MgCr2V2S8 (Imm2) / r²SCAN / minimum V–S interatomic distance: 2.28 angstrom / minimum Mg–S interatomic distance: 2.38 angstrom / minimum Cr–S interatomic distance: 2.40 angstrom
MgAl (I41/a) / r²SCAN / Al–Al nearest-neighbor distance: 2.68 angstrom / minimum Mg–Al interatomic distance: 2.85 angstrom
scandium iridium sulfide Sc7Ir2S2 (Imm2) / r²SCAN / minimum Sc–Ir interatomic distance: 2.60 angstrom / minimum Sc–S interatomic distance: 2.66 angstrom
AgAu2 intermetallic (Cmcm) / r²SCAN / Au–Au nearest-neighbor distance: 2.89 angstrom / minimum Ag–Au interatomic distance: 2.90 angstrom
Ag2TaNbO6 (P21212) / r²SCAN / minimum Nb–O interatomic distance: 1.91 angstrom / minimum Ta–O interatomic distance: 1.91 angstrom / minimum Ag–O interatomic distance: 2.42 angstrom
TbNiIn intermetallic (P-62m) / r²SCAN / minimum Ni–In interatomic distance: 2.66 angstrom / minimum Tb–Ni interatomic distance: 2.93 angstrom
half-Heusler TiPtSn (F-43m) / r²SCAN / minimum Pt–Sn interatomic distance: 2.68 angstrom / minimum Ti–Pt interatomic distance: 2.68 angstrom
thallium protactinium neptunium oxide Tl2PaNpO6 (I4/mmm) / r²SCAN / minimum Np–O interatomic distance: 2.10 angstrom / minimum Pa–O interatomic distance: 2.10 angstrom / minimum Tl–O interatomic distance: 3.07 angstrom
Cm4O3Br4 (Pmm2) / r2SCAN+rVV10 / d_NN(Cm–O): 2.27 angstrom / d_NN(Cm–Br): 3.15 angstrom
Hf2AsP (R3m) / r²SCAN / minimum Hf–P interatomic distance: 2.55 angstrom / minimum Hf–As interatomic distance: 2.74 angstrom
La4AuAl intermetallic (P21/m) / r²SCAN / minimum La–Au interatomic distance: 2.92 angstrom / minimum La–Al interatomic distance: 3.24 angstrom
RbLi3U4S12 (Im-3) / r²SCAN / minimum Li–S interatomic distance: 2.61 angstrom / minimum U–S interatomic distance: 2.62 angstrom / minimum Rb–S interatomic distance: 3.53 angstrom
HgLiPS4 (I-4) / r²SCAN / minimum P–S interatomic distance: 2.05 angstrom / minimum Li–S interatomic distance: 2.43 angstrom / minimum Hg–S interatomic distance: 2.56 angstrom
La2Pd4CuAl3 intermetallic (P-4m2) / r²SCAN / minimum Pd–Al interatomic distance: 2.50 angstrom / minimum Pd–Cu interatomic distance: 2.57 angstrom / minimum La–Pd interatomic distance: 3.29 angstrom
Sc3Ni2CuAl3 intermetallic (P-62m) / r²SCAN / minimum Cu–Al interatomic distance: 2.47 angstrom / minimum Ni–Al interatomic distance: 2.63 angstrom / minimum Sc–Ni interatomic distance: 2.71 angstrom
La2MgAlO6 (R-3) / r²SCAN / minimum Al–O interatomic distance: 1.89 angstrom / minimum Mg–O interatomic distance: 2.03 angstrom / minimum La–O interatomic distance: 2.43 angstrom
lutetium chromium americium oxide LuCr4Am3O12 (Pm) / r2SCAN+U / minimum Cr–O interatomic distance: 1.96 angstrom / minimum Lu–O interatomic distance: 2.19 angstrom / minimum Am–O interatomic distance: 2.31 angstrom
Sr6Pd2Cu (C2/m) / r2SCAN+rVV10 / minimum Sr–Pd interatomic distance: 3.01 angstrom / minimum Sr–Cu interatomic distance: 3.06 angstrom
copper magnesium cobalt oxide CuMg14CoO16 (Pmmm) / r2SCAN+U / minimum Cu–O interatomic distance: 2.04 angstrom / minimum Mg–O interatomic distance: 2.04 angstrom / minimum Co–O interatomic distance: 2.09 angstrom
strontium silver fluoride Sr2AgF8 (Immm) / r²SCAN / minimum Ag–F interatomic distance: 1.94 angstrom / F–F nearest-neighbor distance: 1.99 angstrom / minimum Sr–F interatomic distance: 2.53 angstrom
URbO3Br (P21/m) / r²SCAN / minimum U–O interatomic distance: 1.81 angstrom / minimum Rb–O interatomic distance: 2.83 angstrom / minimum O–Br interatomic distance: 3.09 angstrom
zinc manganese oxide ZnMn2O8 (P-3) / r2SCAN+rVV10 / minimum Mn–O interatomic distance: 1.56 angstrom / minimum Zn–O interatomic distance: 2.03 angstrom
palladium bismuth phosphide Pd8Bi2P (Immm) / r²SCAN / minimum Pd–P interatomic distance: 2.26 angstrom / minimum Pd–Bi interatomic distance: 2.82 angstrom
platinum indium silicide PtInSi (P4/nmm) / r²SCAN / minimum Pt–Si interatomic distance: 2.45 angstrom / minimum Pt–In interatomic distance: 2.83 angstrom
magnesium palladium silicide Mg2PdSi (R3m) / r²SCAN / minimum Pd–Si interatomic distance: 2.49 angstrom / minimum Mg–Pd interatomic distance: 2.75 angstrom / minimum Mg–Si interatomic distance: 2.79 angstrom
Pt5Cu6Ag intermetallic (Cmmm) / r²SCAN / minimum Pt–Cu interatomic distance: 2.62 angstrom / minimum Cu–Ag interatomic distance: 2.64 angstrom
Cs3Bi2 intermetallic (C2/c) / r2SCAN+rVV10 / Bi–Bi nearest-neighbor distance: 2.95 angstrom / minimum Cs–Bi interatomic distance: 3.85 angstrom / Cs–Cs nearest-neighbor distance: 4.04 angstrom
NpTlSe2F (P21/m) / r2SCAN+rVV10 / minimum Np–F interatomic distance: 2.08 angstrom / minimum Np–Se interatomic distance: 2.80 angstrom / minimum Tl–F interatomic distance: 2.86 angstrom
ScWCr intermetallic (Imma) / r²SCAN / W–W nearest-neighbor distance: 2.61 angstrom / minimum W–Cr interatomic distance: 2.65 angstrom / minimum Sc–Cr interatomic distance: 3.07 angstrom
Zr4Co2In4Sn (P2/m) / r²SCAN / Co–Co nearest-neighbor distance: 2.61 angstrom / minimum Zr–Co interatomic distance: 2.66 angstrom / minimum Co–In interatomic distance: 2.78 angstrom / minimum In–Sn interatomic distance: 2.99 angstrom
RbAgZrTe2S (P21/m) / r2SCAN+rVV10 / minimum Zr–S interatomic distance: 2.60 angstrom / minimum Ag–Te interatomic distance: 2.75 angstrom / minimum Rb–S interatomic distance: 3.42 angstrom
Ba2ScTcO6 (C2/m) / r²SCAN / minimum Tc–O interatomic distance: 1.91 angstrom / minimum Sc–O interatomic distance: 1.98 angstrom / minimum Ba–O interatomic distance: 2.87 angstrom